First-principles data

amorphous InGaZnO4 of low density (5.53 g/cm³), In atom (neighbours O at 2.03, 2.10, 2.13 and 2.18 Å; H at 1.94 Å; nearest metal In at 3.21 Å; 1.94 Å from the defect) at an O vacancy holding one H (charge -1; as H on metal; the missing O was bonded to 3 In and 1 Zn; nearest metals In at 1.7 Å, Zn at 2.0 Å, In at 2.5 Å, In at 2.7 Å and In at 2.8 Å); HSE06 ΔSCF on r2SCAN geometries (remark: not checked against measurements; a learned potential made the glass; it may ionize in a larger cell; metals trap two of the electrons, and in HSE06 such forms are almost never as stable as charge +1; without the cell's charged background, about 0.2 eV higher per unit of positive charge); In 3d core-level binding energy shift relative to the In average in the defect-free film: -0.20 eV
gas-phase reaction TiCl4(NH2Me) → TiCl4 + MeNH2; a collision-limit estimate on r2SCAN-D4//PBE0-D3(BJ) (remark: not checked against measurements); common logarithm of an upper bound on the high-pressure-limit rate constant in s⁻¹ at 200 °C: 9.4; common logarithm of an upper bound on the high-pressure-limit rate constant in s⁻¹ at 300 °C: 10.9; common logarithm of an upper bound on the high-pressure-limit rate constant in s⁻¹ at 400 °C: 11.9
clean Si(001)-2x1, reaction AsH3(g) → AsH2* + H* (dissociative adsorption; AsH2 goes to the Si atom and H to the Sb atom) at the two atoms of one dimer (bare Si and bare Sb), periodic surface cell, 2.36 nm²; HSE06-D3(BJ)//r2SCAN+rVV10 (remark: r2SCAN+rVV10 missed its lab check on barriers; a barrierless path may exist; a lower path may exist; its electronic state is in doubt); TS energy vs. separated reactants: 0.20 eV; reverse activation energy: 1.09 eV
P/N co-substituted anatase TiO2 with 2 P on the Ti sublattice and 2 N on the O sublattice per 8 f.u., most favorable arrangement found, P21 symmetry, no external stress, a ≤ b in the ideal anatase frame; DFT-PBEsol (remark: not checked against measurements; includes local shifts around the defects); mean Ti polar displacement ⟨ua⟩: 0.019 Å; mean Ti polar displacement ⟨ub⟩: 0.019 Å; average polar displacement of Ti along c: 0.000 Å; formal-charge ionic polarization: 22.3 μC cm⁻²
single Y atom on defective monolayer h-BN (free-standing, 4-atom vacancy: one B and its three first neighbours), activated state for permeation through the membrane; r2SCAN+rVV10; E_def(sheet): 0.51 eV
an isolated pair of neutral N and Kr atoms, lowest electronic state found, relative to the separate atoms; scalar-relativistic CCSD(T) (remark: not checked against measurements; less sure, as one determinant describes the pair poorly); pair potential V(r) at r = 0.5 Å: 551.9 eV
C1 W1 in #187, Ag impurity, chemical-potential range limited by precipitation of the pure elements or by vacancies forming spontaneously, without other compounds as competing phases; optB86b-vdW on r2SCAN geometries (remark: not checked against measurements); equilibrium Ea for interstitial diffusion from the ground-state site, W-rich: 9.40 eV; equilibrium Ea for interstitial diffusion from the ground-state site, C-rich: 9.89 eV
normal O site near the interface of an amorphous Al2O3 film on amorphous InGaZnO4, 3.2 Å into the amorphous Al2O3 from interface 1, total charge +1, reaction: O-H → H on another O, sought towards the channel's middle; DFT-r2SCAN (remark: one path at one site in one model; the products have a lower arrangement; only H's modes are counted; not checked against measurements); vibrational zero-point term in the forward activation barrier for ¹H: -0.141 eV; ZPE correction to Ea,fwd with D in place of H: -0.099 eV; zero-point vibrational energy correction to the reverse activation barrier, ordinary hydrogen (¹H): -0.144 eV; zero-point shift of the backward barrier, ²H: -0.102 eV; ΔE_ZPE (reaction, H): 0.003 eV; reaction ZPE change, products minus reactants, with D: 0.002 eV
amorphous Si2N2O surface model with NH2, OH and NH groups at respective areal densities of 1.7, 3.4 and 3.4 nm⁻², reaction NH2* + aniline → NHPh* + NH3, supercell area 1.18 nm², p_gas = 10 Pa; transition-state theory on HSE06-D3(BJ)//r2SCAN+rVV10 (remark: not checked against measurements; its edge-sharing tetrahedra may be unusually reactive; one patch of a glass that a learned potential made; the slab has a lower form); −kB d ln k_des/d(1/T) of the gaseous product at 250 °C: 0.29 eV; log10 of the desorption rate constant of the gaseous product in s⁻¹ at 250 °C: 12.1
gas-phase dissociative ionization e⁻ + W(NtBu)2(NMe2) → W(NtBu)2 + NMe2⁺ + 2 e⁻; ωB97M-V//ωB97X-D3(BJ) (remark: not checked against measurements; spin-contaminated; a ground state's spin is unsure; the ion is taken intact, though it has a lower isomer); thermochemical threshold at 0 K: 12.74 eV
hydroxylated monoclinic HfO2(-111) with 2.3 terminal and 2.3 bridging OH/nm², reaction O-H* + Ta(NtBu)(NEt2)3 → O-Ta(NtBu)(NEt2)2* + HNEt2 (first ligand exchange), periodic surface cell, 1.31 nm²; HSE06-D3(BJ)//r2SCAN+rVV10 (remark: not checked against measurements); adsorption energy before reaction (negative if bound): -2.15 eV; ΔE_rxn from the separated reactants to the separated products: -0.98 eV; reaction energy for the lowest-energy site found, between separated reactants and separated products: -2.96 eV; reaction energy ΔE, separated reactants → adsorbed products (before desorption): -2.07 eV; E_des (product): 1.10 eV
amorphous SiO2 with 4.1 OH/nm², reaction O-[C3H9Si]* + Mo(NMe2)4 → O-Mo(NMe2)3* + [C3H9Si]NMe2 (Mo(NMe2)4 = tetrakis(dimethylamido)molybdenum) at a full inhibitor layer of (dimethylamino)trimethylsilane (bound by SiMe3(NMe2) + H* → SiC3H9* + C2H7N; 2.8 per nm²), less one molecule per cell,, supercell area 1.45 nm², p_gas = 10 Pa; transition-state theory on optB88-vdW//r2SCAN+rVV10 (remark: not checked against measurements; from a constrained structure, not a true saddle; one patch of a glass that a learned potential made; the slab has a lower form; with estimated vibrations); log10 of the rate constant from the adsorbed state in s⁻¹ at 250 °C: -14.2
neutral O atom interacting with a neutral V atom in vacuum, state: lowest found, energy reference: free atoms; scalar-relativistic ωB97M-V (remark: not checked against measurements); pair potential V(r) at r = 0.4 Å: 801.8 eV; pair potential V(r) at r = 0.45 Å: 586.6 eV; pair potential V(r) at r = 0.5 Å: 426.7 eV; pair potential V(r) at r = 0.6 Å: 224.0 eV; pair potential V(r) at r = 0.7 Å: 117.8 eV; pair potential V(r) at r = 0.8 Å: 63.07 eV
the aqueous cleavage of the Si-P bond of SiH2(OH)-PH2 (a cluster model of phosphorus-doped silicon) by HF2⁻, 3 further explicit waters, etchant at 1 mol/L, associative path; PBE0-D3(BJ)/SMD//B3LYP-D4 (remark: this method missed its lab check; the change with temperature is unreliable; rough, as its top isn't a saddle); decadic logarithm of the Eyring–Polanyi rate per bond in s⁻¹ at 80 °C with etchant at 1 mol dm⁻³: 4.4
interstitial H in a stack of orthorhombic Hf0.5Zr0.5O2 between TiN(111) electrodes, N = 6.3×10¹³ cm⁻², 1.8 Å from the electrode's outermost plane at interface 1; DFT-r2SCAN (remark: one site in one model; not checked against measurements); formation energy with EF at the electrode Fermi level, relative to H2 molecules: -0.87 eV
polar orthorhombic (Pca21) ZrO2 with Sc on 9.38% of the cation sites and V on 9.38% of the cation sites, no applied stress, random alloy modelled by one Zr26Sc3V3O64 SQS, single-domain, axis convention: 1 the longest axis, 3 parallel to P on the fluorite-referenced branch; r2SCAN+rVV10 (remark: not checked against measurements); elastic stiffness constant C11: 296 GPa; elastic stiffness constant C22: 347 GPa; elastic stiffness constant C33: 352 GPa; elastic stiffness constant C23: 122 GPa; elastic stiffness constant C13: 83 GPa; elastic stiffness constant C12: 110 GPa
gas-phase dissociation CuCp(C2H4) → CuCp + C2H4; r2SCAN-D4//ωB97X-D3(BJ) (remark: not checked against measurements); dissociation energy at 0 K: 2.24 eV
gaseous GeMeBr, name: bromo(methyl)germanium; ωB97M-V//ωB97X-D3(BJ); Ge 4p character of the excess-electron orbital in the relaxed anion: 90 %; Br 4p character of the excess-electron orbital in the relaxed anion: 6 %; r_rms of the extra electron's orbital in the relaxed anion: 2.0 Å
gas-phase dissociative electron attachment e⁻ + Nb(NtBu)F → NbF⁻ + NtBu; B2GP-PLYP-D3(BJ)//ωB97X-D3(BJ) (remark: not checked against measurements; a ground state's spin is unsure); thermochemical threshold at 0 K: 4.87 eV
reaction Al(acac)(CH3)2* → Al(CH3)2* + acac* on Mo(110), acac: acetylacetonate; harmonic transition-state theory on optB88-vdW//rev-vdW-DF2 (remark: the same calculation in rev-vdW-DF2 missed its lab check on barriers); log10(kf/s⁻¹) at 200 °C: 9.0; log10(kf/s⁻¹) at 300 °C: 9.8; log10(kf/s⁻¹) at 400 °C: 10.4; 300 °C reverse rate constant per site at unit coverages, log10(k/s⁻¹): 11.9; log10 of the probability of reaction per surface impingement from the gas at 300 °C: 0.0
SiMe2(NMe2)2 adsorbed on 4H-SiC(0001), with one OH on each top Si atom, coverage 1.02 per nm², intact; HSE06-D3//r2SCAN+rVV10 (remark: not checked against measurements; an idealized termination); adsorption energy (negative if bound): -0.59 eV
amorphous Si3N4 with 4.3 NH2 and 4.3 NH per nm², reaction Ru(chd)(CO)3 → RuC9H8O3(NH2)* (in which the surface's Si-N bond parts, with what it took from the surface in brackets; Ru(chd)(CO)3 = tricarbonyl(1,3-cyclohexadiene)ruthenium) at a full inhibitor layer of butanal (bound by butanal → C4H8O*; 0.9 per nm²), 1.16 nm² cell; HSE06-D3(BJ)//r2SCAN+rVV10 (remark: not checked against measurements; its edge-sharing tetrahedra may be unusually reactive; one patch of a glass that a learned potential made; the slab has a lower form); apparent activation energy relative to the separated reactants: 0.44 eV; activation barrier relative to the adsorbed state: 1.34 eV; change in transition-state energy on inhibition, inhibited minus uninhibited, most favourable site on each surface: -0.36 eV; ΔE_rxn (separated reactants → adsorbed products): -0.01 eV
initially adsorbate-free TiN(100) slab with F added at an areal density of 16.8 nm⁻², recoil ejection of F from the surface, outermost F atom with 1 F-Ti bond to the surface, 6.123 eV recoil along the outward surface normal, 0.71 nm² cell, 0 K, single trajectory; r2SCAN molecular dynamics (remark: the fragment may still share charge with the slab where its flight was stopped); peak pull-back force F_max(F): 3.56 eV/Å; upward displacement of the F atom at maximum force: 0.53 Å; zenith angle of the direction of travel as the ejected F clears the surface: 0 degrees; E_kin,∥(F) on clearing the surface: 0.00 eV; kinetic energy in the slab upon escape of the fluorine atom: 0.38 eV; maximum slab-atom displacement d_max as the F clears the surface: 0.15 Å
tetragonal (P42/nmc) Hf0.5Zr0.5O2 with Lu on 6.25% of the cation sites and Ta on 6.25% of the cation sites, stress-free, one quasi-random Hf14Zr14Lu2Ta2O64 cell; r2SCAN+rVV10 (remark: this method missed its lab check); ΔE vs. Pca2_1: 45.1 meV per formula unit
CuAl2 in I4/mcm, free-standing 1.98 nm thick (110) film, 19 atomic layers, both faces Al-terminated and cut 0.77 Å above the next Cu layer, 300 K, current along [001]; PBEsol on rescaled r2SCAN geometries (remark: not checked against measurements); ballistic conductance per unit width: 27.1 G₀/nm; Sharvin conductance per unit area: 1.06 ×10¹⁵ S/m²; specific ballistic conductance (G/A) divided by its bulk value: 0.927; σ/σ_bulk (same constant τ): 0.819
amorphous Al2O3 with 7.2 OH/nm², reaction O-[C3H9Si]* + GaMe3 → O-GaMe2* + [C3H9Si]Me (GaMe3 = trimethylgallium) at a full inhibitor layer of (dimethylamino)trimethylsilane (bound by SiMe3(NMe2) + H* → SiC3H9* + C2H7N; 2.7 per nm²), simulation cell cross-section 1.11 nm²; HSE06-D3(BJ)//r2SCAN+rVV10 (remark: not checked against measurements; one patch of a glass that a learned potential made; the slab has a lower form); apparent activation energy relative to the separated reactants: 1.26 eV; activation barrier relative to the adsorbed state: 1.93 eV; ΔE_rxn (separated reactants → adsorbed products): -0.18 eV; ΔE_rxn (separated reactants → separated products): 0.44 eV
gaseous tricarbonyl(nitrosyl)cobalt (Co(CO)3(NO)), Co atom (bonded to N and 3 C), free molecule; PBEsol ΔSCF on r2SCAN+rVV10 geometries (remark: less sure for a transition metal in a compound); core-level Co 2p3/2 binding-energy shift (relative to Co bonded to 7 C in gaseous CoCp(CO)2): 1.26 eV
the gas-phase dissociative ionization e⁻ + ZnMe(NCO) → Zn(NCO) + CH3⁺ + 2 e⁻; ωB97M-V//ωB97X-D3(BJ) (remark: not checked against measurements); thermochemical threshold at 0 K: 13.10 eV
the gas-phase dissociative electron attachment e⁻ + SnH3(vinyl) → SnH2(vinyl) + H⁻; B2GP-PLYP-D3(BJ)//ωB97X-D3(BJ) (remark: not checked against measurements); thermochemical threshold at 0 K: 2.60 eV
aqueous half-reaction [Mn(OH)2(H2O)4]⁺ + e⁻ ⇌ [Mn(OH)2(H2O)3] + H2O; ωB97M-V/C-PCM//B3LYP-D4 with no outer waters and a literature proton hydration energy (remark: the same calculation in ωB97M-V/SMD missed its lab check); standard reduction potential vs. SHE: 0.51 V
an isolated pair of neutral H and Mn atoms, lowest electronic state found, head-on collision, by centre-of-mass energy; scalar-relativistic r2SCAN (remark: not checked against measurements); distance of closest approach at 1000 eV: 0.1502 Å; distance of closest approach at 3000 eV: 0.0733 Å
HfO2:Al (monoclinic P21/c, Al = 12.5% of cations, compensating V_O = 3.12% of O sites, adjacent cation planes ⊥ polar-phase b filled sequentially with Al), fully relaxed Hf28Al4O62 supercell; DFT-PBEsol (remark: not checked against measurements); average high-frequency dielectric constant ε∞: 4.69